Calculated properties

| compound | symmetry | system | theory | remark | result | lab value |
|---|---|---|---|---|---|---|
| KYGeS4 | No. 4 | - | DFT-r2SCAN | - | electronic permittivity by r2SCAN 4.35 | - |
| HfTeO5 | C2/c | element: O, hole: whole | r2SCAN, with a whole hole | - | first inflection of the O K edge with a whole hole 530.6 eV; first peak of the O K edge with a whole hole 531.3 eV; cross-section at the first peak of the O K edge with a whole hole 0.506 Mb; tallest peak of the O K edge with a whole hole 537.3 eV | - |
| Gd3Sc5O12 | No. 230 | - | DFT-r2SCAN | the magnetic order is undecided | net magnetic moment 0.00 μB/atom | - |
| Ca2LaAgF8 | No. 123 | - | DFT-r2SCAN | - | shear modulus 33 GPa; Young's modulus 88 GPa | - |
| zinc-blende BePo | - | - | r2SCAN+rVV10 | - | formation energy -0.12 eV/atom | - |
| defect chalcopyrite ZnGa2Te4 | No. 82 | - | DFT-HSE06 | - | computed band gap 1.89 eV | band gap 1.35 eV (defect chalcopyrite, 298 K, structure assignment uncertain) |
| Sc4P3S | Cmmm | - | DFT-r2SCAN | - | bulk modulus 104 GPa | - |
| Ba2MgAs2 | No. 72 | (110) surface plane | r2SCAN+rVV10 | - | surface energy 0.70 J/m2 | - |
| BiInTa2O8 | P-1 | - | r2SCAN+rVV10 | - | net magnetic moment 0.00 μB/atom | - |
| Y4Zr3O12 | No. 2 | - | DFT-HSE06 | - | computed least direct gap 6.01 eV; density 5.45 g/cm³; energy above competing phases -14 meV/atom | - |
| TbScTe | No. 129 | - | r2SCAN+rVV10, for the best-conducting or the mean polarisation | above a zero of ε1 at 0.78 eV that is too damped to count | energy of the lowest plasmon for the best-conducting or the mean polarisation 15.55 eV | - |
| Mg2Al2Te2Se3 | No. 164 | - | an optimally tuned hybrid (PBE-based, with a spin-orbit correction) | - | computed excess of the least direct gap over the band gap, by the optimally tuned hybrid 0.52 eV | - |